Simulation summary

crystal, space group, system, method, remark, result
Hf3Nb3Al2C4, P3m1, -, r²SCAN, -, density of states N(E) averaged over approximately E_F ± 0.4 eV 0.310 states/eV per atom
orthorhombic PbFe2OS2, #59, on the lattice of BaFe2OS2, LDA, -, density of states N(E) averaged over approximately E_F ± 0.4 eV 0.902 states/eV per atom; spin polarisation in the vicinity of the Fermi level -22.21 %; largest on-site spin moment 2.918 μ_B
WMo7N8, P3m1, +1% biaxial strain in the (0001) plane, r2SCAN+SOC, -, density of states N(E) averaged over approximately E_F ± 0.4 eV 0.354 states/eV per atom; E_strained − E_unstrained 3.765 meV per atom; mean in-plane stress (negative in compression) 5.847 GPa
cubic CuV2Se4, #227, -, GGA-PBEsol, not the ground state, density of states N(E) averaged over approximately E_F ± 0.4 eV 0.762 states/eV per atom; spin polarisation in the vicinity of the Fermi level 78.92 %; largest on-site spin moment 1.516 μ_B
orthorhombic VTi2NbSi8, #38, on the lattice of HfTi2NbSi8, r²SCAN, -, density of states N(E) averaged over approximately E_F ± 0.4 eV 0.416 states/eV per atom
Sn, Pm-3m, started as R-3m, LDA, -, density of states N(E) averaged over approximately E_F ± 0.4 eV 0.537 states/eV per atom
TiNb5CN5, P3m1, at 8 GPa, TPSS, -, density of states N(E) averaged over approximately E_F ± 0.4 eV 0.423 states/eV per atom
HgSTe4, Pmmn, at 1.5 GPa, r²SCAN, doubtful, density of states N(E) averaged over approximately E_F ± 0.4 eV 0.420 states/eV per atom
Pd2Ni3, Immm, spins alternating (110) planes, GGA-PBE, doubtful, density of states N(E) averaged over approximately E_F ± 0.4 eV 1.860 states/eV per atom
TiNbAlC, P-3m1, P-3m1 order with 0% unlike pairs, GGA-PBEsol, -, density of states N(E) averaged over approximately E_F ± 0.4 eV 0.344 states/eV per atom
orthorhombic HfZrTi2N4, #67, -, PW91, -, density of states N(E) averaged over approximately E_F ± 0.4 eV 0.394 states/eV per atom
rhombohedral Ni5CuSe6, #148, -, GGA-PBE, -, density of states N(E) averaged over approximately E_F ± 0.4 eV 0.694 states/eV per atom
Hf3Ta3Al6C10, P-3m1, -, r²SCAN, -, density of states N(E) averaged over approximately E_F ± 0.4 eV 0.163 states/eV per atom
orthorhombic IrNiCuAl3, #63, -, LDA, -, density of states N(E) averaged over approximately E_F ± 0.4 eV 0.409 states/eV per atom
orthorhombic CoNi3Si8, #47, -, r2SCAN+rVV10, doubtful, density of states N(E) averaged over approximately E_F ± 0.4 eV 0.159 states/eV per atom
orthorhombic CsPd2F5, #74, +2.25% biaxial strain in the (001) plane, GGA-PBE, -, density of states N(E) averaged over approximately E_F ± 0.4 eV 0.551 states/eV per atom; E_strained − E_unstrained 3.027 meV per atom; mean in-plane stress (negative in compression) 1.165 GPa
trigonal Al3B3N4P2, #156, -, rVV10, -, density of states N(E) averaged over approximately E_F ± 0.4 eV 0.145 states/eV per atom
cubic Pt3Al7, #229, on the lattice of Pt3Ga7, LDA, doubtful, density of states N(E) averaged over approximately E_F ± 0.4 eV 0.259 states/eV per atom
orthorhombic tungsten trisulfide (WS3), #74, -, GGA-PBEsol, -, density of states N(E) averaged over approximately E_F ± 0.4 eV 0.541 states/eV per atom
Au3In5Sn3Sb, Amm2, +0.75% biaxial strain in the (001) plane, GGA-PBEsol, -, density of states N(E) averaged over approximately E_F ± 0.4 eV 0.431 states/eV per atom; E_strained − E_unstrained 0.551 meV per atom; mean in-plane stress (negative in compression) 0.489 GPa
hexagonal cupric oxide (CuO), #194, -, optB86b-vdW, doubtful, density of states N(E) averaged over approximately E_F ± 0.4 eV 0.914 states/eV per atom
orthorhombic Hf2ZrNbO8, #38, -0.5% biaxial strain in the (010) plane, GGA-PBEsol, "doubtful: the average over energy may be far from the value at the Fermi level itself, and can even change the other way", density of states N(E) averaged over approximately E_F ± 0.4 eV 0.305 states/eV per atom
monoclinic Zr2NbN3, #15, -, PW91, -, density of states N(E) averaged over approximately E_F ± 0.4 eV 0.361 states/eV per atom
hexagonal AlB2As3, #187, -, revPBE+D3(BJ), -, density of states N(E) averaged over approximately E_F ± 0.4 eV 0.260 states/eV per atom